tetragonal SnGe3 in I-42d, (110)-oriented surface, d_slab = 10.4 Å, hydrogen termination
functional: HSE06
ionization energy: 4.65 eV

orthorhombic PdK2S2 in Cmc2_1, (010)-oriented surface, film thickness 5.7 Å
functional: AM05
ionization energy: 2.30 eV

rhombohedral AlPSe3 in R3, two-dimensional crystal, 1 monolayer
functional: LDA
remark: doubtful
ionization energy: 4.88 eV

PbGe2F6 in C2/m, (010) surface, 10.4 Å film
functional: HSE06
ionization energy: 6.58 eV

monoclinic GaIn3N2As2 in Cm, (010)-oriented surface, film thickness 5.7 Å
functional: HISS
ionization energy: 5.78 eV

Zn2SnSiAs4 in I-42m, (100) surface, 8.5 Å film
functional: PBEsol
ionization energy: 4.92 eV

MgMnBi2S4Cl2 in C2/m, (010) surface, 7.7 Å film
functional: r2SCAN
remark: not the ground state
ionization energy: 5.58 eV

Zn6S5Te in C2, (100) surface, 17.4 Å film
functional: PBEsol
ionization energy: 5.64 eV

In3Ga2AsSb4 in Imm2, (100) surface, 4.4 Å film
functional: r2SCAN
ionization energy: 4.98 eV

GeSi5 in P2/c, (001) surface, 4.1 Å film, hydrogen-capped
functional: LDA
ionization energy: 5.82 eV

cubic CrNaK2H6 in Fm-3m, (110)-oriented surface, film thickness 8.5 Å
functional: HSE06
ionization energy: 5.81 eV

trigonal FeRuSrO6 in P312, (11-20)-oriented surface, film thickness 10.1 Å
functional: r2SCAN
ionization energy: 5.98 eV

antiferroelectric potassium cyanide, (001)-oriented surface, film thickness 15.8 Å
functional: MVS
ionization energy: 6.68 eV

RbSbF3Br in P-1, (010) surface, 6.8 Å film
functional: PBEsol
ionization energy: 5.97 eV

orthorhombic KRbS in Pnma, (110)-oriented surface, film thickness 10.6 Å
functional: PBEsol
ionization energy: 3.07 eV

tetragonal BiCdBaF in P4/nmm, (100)-oriented surface, film thickness 4.6 Å
functional: rev-vdW-DF2
ionization energy: 3.41 eV

trigonal Pb2GaLiO6 in P-31m, (10-10)-oriented surface, film thickness 14.0 Å
functional: r2SCAN
ionization energy: 6.59 eV

CdInSbS in R3m, (11-20) surface, 4.4 Å film
functional: r2SCAN
ionization energy: 5.56 eV

monoclinic ZnLiNaO2 in C2/m, (100)-oriented surface, film thickness 21.1 Å
functional: SCAN+rVV10
ionization energy: 4.20 eV

monoclinic diyttrium triselenide (Y2Se3) in C2/c, (010)-oriented surface, film thickness 12.0 Å
functional: r2SCAN
ionization energy: 5.78 eV

orthorhombic TlLi2Cl3 in Immm, (010)-oriented surface, film thickness 7.7 Å
functional: HSE06
ionization energy: 6.98 eV

monoclinic Ge3Si in P2_1/m, (001)-oriented surface, d_slab = 13.0 Å, hydrogen termination
functional: HSEsol
ionization energy: 4.66 eV

trigonal Sr2TeBr2 in P-3m1, (11-20)-oriented surface, film thickness 9.5 Å
functional: r2SCAN+rVV10
ionization energy: 5.30 eV

AsSe2, neutral Se monovacancy (V(Se)) (next to 1 As) in a sheet, supercell of 30 atoms
functional: PBEsol
ionization energy: 4.88 eV

CrSnO4 in I-4m2, (100) surface, 3.8 Å film
functional: HISS
remark: doubtful: this k-mesh is coarse for a metal
ionization energy: 8.71 eV

Ag2CdSiS3Se in Cm, (010) surface, 15.7 Å film
functional: WC
ionization energy: 5.77 eV

InGaSSe, sheet
functional: r2SCAN
ionization energy: 6.21 eV

GaIn3TeSe3, two-dimensional crystal
functional: r2SCAN
remark: doubtful
ionization energy: 6.13 eV

Au2BrI in P42cm, sheet, 2 layers
functional: HISS
remark: doubtful
ionization energy: 5.13 eV

rhombohedral InSbO3 in R-3, two-dimensional crystal, number of layers: 3
functional: r2SCAN+D3(BJ)
ionization energy: 5.73 eV

SrGe2As2 in R-3m, sheet, 2 layers
functional: rev-vdW-DF2
ionization energy: 4.25 eV

monoclinic In3ScS6 in P2_1/m, (010)-oriented surface, film thickness 3.8 Å
functional: LDA
ionization energy: 6.43 eV